First-principles data

We ran r²SCAN on the (001) facet of Ta₂O₅ [I4₁/amd] (on: cation) (remark: with the H2O split) and found that its adsorption energy of H2O on a metal or metalloid ion is -0.99 eV and its adsorption energy of H2O on a metal or metalloid ion less that of NH3 is 0.18 eV.